Calculated properties

NbAu2Zn3 in P4/mmm, (101)-oriented surface, 5.5-Å-thick slab by r2SCAN → density of states within about 0.2 eV of the Fermi level 0.532 states/eV per atom
MgLaPd2Ge2 in P-3m1, (10-10)-oriented surface, 3.7-Å-thick slab by r2SCAN → density of states within about 0.2 eV of the Fermi level 0.572 states/eV per atom